Computed values

r²SCAN+rVV10//rev-vdW-DF2 run on the reaction MoOCl2* → MoOCl* + Cl* on Mo(110) (remark: this method puts whole depositions too far uphill) finished: reaction energy (each species adsorbed separately) = -0.73 eV
r²SCAN+rVV10 run on Gd,Sc-codoped polar orthorhombic (Pca2_1) ZrO2 with Gd on 6.25% and Sc on 6.25% of the cation sites and compensating vacancies on 3.12% of the O sites, zero pressure, one Zr28Gd2Sc2O62 SQS (remark: not checked against measurements; a more distorted form of the stress-free polar phase is lower) finished: Hill bulk modulus = 206 GPa, Hill shear modulus = 91 GPa
a mean-field microkinetic model on rev-vdW-DF2 (worse than guessing on published processes) run on thermal ALD of Ru on Ru(10-15) from RuCp2, then HCOOH, doses: 10 Pa for 2 s then 100 Pa for 10 s, with 5 s purges (remark: this model missed its lab check; every site acts as a step edge in the model; the precursor already loosens a ligand as it lands; the model has no sink for the precursor's carbon, so any that stays limits growth; the precursor may go on decomposing, so the real window may end far lower; the film may be impure; near this end, the cycles swing, perhaps falsely, and their mean is taken) finished: lowest temperature of the ALD window (scanned from 50 to 400 °C) = 250 °C
ωB97M-V//ωB97X-D3(BJ) run on anion dissociation (BHCl⁻ → BH + Cl⁻, gas phase) (remark: not checked against measurements) finished: dissociation energy at 0 K = 1.54 eV
transition-state theory on ωB97M-V//r²SCAN+rVV10 run on a-SiO2 slab with 4.1 surface OH per nm², phenylphosphonic acid adsorbed, surface cell area 1.45 nm² (remark: not checked against measurements; one patch of a glass that a learned potential made; the slab has a lower form) finished: Arrhenius activation energy of molecular desorption (250 °C) = 1.61 eV, log10 of the rate constant of molecular desorption in s⁻¹ (150 °C) = 0.6, log10 of the rate constant of molecular desorption in s⁻¹ (250 °C) = 4.3, log10 of the rate constant of molecular desorption in s⁻¹ (350 °C) = 6.8, log10 of the rate constant of molecular desorption in s⁻¹ (450 °C) = 8.6
r²SCAN-D4//ωB97X-D3(BJ) run on the gas-phase dissociative ionization e⁻ + ClNO2 → ClNO⁺ (as loosely held pieces) + O + 2 e⁻ (remark: not checked against measurements) finished: thermochemical threshold energy at 0 K = 14.11 eV
ωB97M-V//ωB97X-D3(BJ) run on dissociative electron attachment to gas-phase SiCl(NH2)2 forming NH2⁻ and SiCl(NH2) (remark: not checked against measurements) finished: thermochemical threshold energy at 0 K = 1.69 eV
r²SCAN+rVV10 run on hydroxylated monoclinic ZrO2(-111), with 4.5 bridging OH per nm², etch step *Zr + *OH + HI(g) → *Zr-I + H2O(g) (HI turning OH into H2O), 1.33 nm² cell (remark: not checked against measurements; no saddle was found; the barrier from the intact adsorbed state is unknown) finished: activation barrier (from the start of the path) = 0.00 eV, overall barrier (largest rise from any state to a later one, desorption included) = 0.89 eV
rev-vdW-DF2 run on dissociation of adsorbed Al(C2H5)F into Al(C2H5)* and F* on Al-terminated Al3Ti(110) (remark: this method missed its lab check) finished: activation barrier from the adsorbed reactant = 0.51 eV
r²SCAN+rVV10 run on Wulff shape of antipolar orthorhombic (Pbca) HfO2, long axis a, with water at a chemical potential of -1.5 eV from a free molecule's energy at 0 K, built from the faces (001), (010), (011), (100), (201), (210), (211) (remark: not checked against measurements) finished: area share of the (210) faces = 0.0 %
PBEsol + defect scattering theory run on hexagonal Al3Y in P6_3/mmc, O interstitial (O(i)) (remark: not checked against measurements) finished: residual resistivity in the dilute limit (averaged over directions) = 37.4 μΩ cm per at.%
LDA run on anatase cell of 8 TiO2 units with 1 Ga and 1 Sb occupying Ti positions, lowest-energy configuration found, zero stress (remark: the same calculation in r2SCAN+rVV10 missed its lab check; these methods wrongly put other TiO2 phases below rutile) finished: energy relative to the rutile phase = 37.4 meV per formula unit
r²SCAN + harmonic transition-state theory run on threefold-coordinated N with a dangling bond (bonded to three Ga) near SiO2/GaN interfaces on polar GaN faces, 0.9 Å into the GaN from interface 2, the N face, (000-1), of GaN against SiO2, total charge +1, reaction: N-H + H on an anion → bare N + H2 (remark: one path at one site in one model; more than one step, with one saddle converged; the reactants have a lower arrangement; a lower spin state wasn't relaxed; only H's modes are counted; no tunnelling; not checked against measurements) finished: kinetic isotope effect on the forward rate, hydrogen over deuterium (at 125 °C) = 11.6, kinetic isotope effect on the forward rate, hydrogen over deuterium (at 400 °C) = 4.0
PBEsol run on hexagonal BaAg2 in P6/mmm, crystal structure from r2SCAN finished: mean Fermi velocity = 7.46 ×10⁵ m/s
PBE0-D3(BJ) on r²SCAN+rVV10 geometries run on low-k organosilicate glass (SiCOH) with a 2:3 CH3:Si ratio (Si27C18O45H54 supercell), one N2 molecule, one amorphous cell, at the diffusion path's bottleneck, nearest atom 1.83 Å from its center in the gas-free matrix, minimum penetrant–matrix distance N–H 2.52 Å (remark: not checked against measurements; the glass is a bond-switching model; one of the path's saddles is unconfirmed, so the barrier may be too low; the top is approximate, as no saddle converged) finished: barrier to permeation (highest point of the easiest path through the glass, relative to the free gas) = 0.27 eV, barrier to diffusion (highest point of the easiest path through the glass, relative to the lowest site) = 0.51 eV
PBEsol ΔSCF on r²SCAN+rVV10 geometries run on hydroxyl-covered (0001) face of alpha-Al2O3 bearing 15.3 bridged OH groups per square nanometre, surface O atom (bonded to 2 Al, and to Hf of the adsorbate; 0.1 Å below the adsorbate-free surface's top heavy atom; one of 2 alike) beside the adsorbed product of the step O-H* + O-HfCl3* → (O)2HfCl2* + HCl (earlier: HfCl4 binds at O-H and loses Cl as HCl), areal coverage of 0.73 per square nanometer (remark: its lab check passed, but had no case like this; the product may have lower forms) finished: core-level O 1s binding energy (from the vacuum level of the adsorbate-free surface, calibrated to one measured line) = 534.30 eV, core-level O 1s binding-energy shift (relative to the substrate's own line) = -0.04 eV
HSE06 on r²SCAN geometries run on a-Ga2O3, O atom (bonded to 3 Ga; 3.39 Å from the defect) (the higher in coupling of 2 such) at interstitial H (charge -1; as a hydroxyl; nearest metals Ga at 2.0 Å, Ga at 2.5 Å, Ga at 2.5 Å, Ga at 3.1 Å and Ga at 3.7 Å) (remark: such values missed their lab check; a learned potential made the glass; metals trap two of the electrons, and in HSE06 such forms are almost never as stable as charge +1) finished: quadrupole coupling C_Q of ¹⁷O = 5.97 MHz
rev-vdW-DF2 run on surface decomposition of SiHI2* to SiHI* + I* on the Si termination of TiSi2(111) in the C54 phase (remark: not checked against measurements) finished: reaction energy (each species adsorbed separately) = -0.24 eV
harmonic transition-state theory on optB88-vdW//rev-vdW-DF2 run on dissociation of adsorbed CH3N(C)CH2CNCH3 into adsorbed CH3N(C)CH2CNCH2 and H on Co(0001) (remark: the same calculation in rev-vdW-DF2 missed its lab check on barriers) finished: log10 of the forward rate constant in s⁻¹ (200 °C) = 2.1, log10 of the forward rate constant in s⁻¹ (300 °C) = 4.0, log10 of the forward rate constant in s⁻¹ (400 °C) = 5.3, log10 of the backward rate constant in s⁻¹ (300 °C, per site at unit coverages) = 7.7
PBEsol run on monoclinic (P21/c) ZrO2 with Ge on 6.25% of the cation sites, with the dopants filling adjacent cation planes in turn, normal to the polar phase's b axis, stress-free, Zr30Ge2O64 cell (remark: not checked against measurements) finished: calculated band gap (counting any defect levels) = 3.41 eV
r²SCAN+rVV10 run on (2,4-dimethylpentadienyl)(ethylcyclopentadienyl)ruthenium adsorbed on TiN(111), with a full layer of NH in the places of the next N, coverage 1.08 per nm², intact (remark: an idealized termination) finished: shortest nonbonded distance from adsorbate H to surface H = 1.96 Å, largest change in Ru-C bond length on adsorption = -0.042 Å
CCSD(T)//ωB97X-D3(BJ) run on gas-phase electron-impact dissociative ionization InI + e⁻ → I⁺ + In + 2e⁻ (remark: not checked against measurements) finished: thermochemical threshold energy at 0 K = 13.39 eV
HSE06 run on O interstitial in amorphous In-Ga-O (In:Ga = 1:5), where, in charge state 0, a peroxide bond joins an O lying 1.95 and 1.98 Å from two Ga atoms to an O lying 1.92 Å from Ga and 2.58 Å from In (remark: a learned potential made the glass; not checked against measurements, and a related check on crystals missed; a single hole may be bound too weakly; one site in one model) finished: effective correlation energy U = -0.36 eV
RPBE//r²SCAN+rVV10 run on otherwise H-covered Si(001)-2×1, with one Sb atom in the nearest like top site that isn't bonded to the site, reaction SiH2Cl2(g) → SiH2Cl* + Cl* (dissociative adsorption) at the two atoms of one dimer (bare Si and bare Si), no H on Sb, 2.36 nm² cell (remark: r2SCAN+rVV10 missed its lab check on barriers) finished: activation barrier (from the adsorbed state) = 0.09 eV, transition-state energy (relative to the separated reactants) = 0.19 eV, reverse barrier = 1.87 eV, overall barrier (largest rise from any state to a later one) = 0.19 eV